First-principles data

ordered Al0.75Ga0.25PS3Se (P1, triclinic) by HSE06 (remark: doubtful: it includes the strain energy of another functional's geometry) → energy of mixing from AlPS3Se and GaPS3Se in the P1 structure 0.073 meV/atom
ordered Al0.5Ga0.5PS3Se (P1, triclinic) by r²SCAN → energy of mixing from AlPS3Se and GaPS3Se in the P1 structure 0.075 meV/atom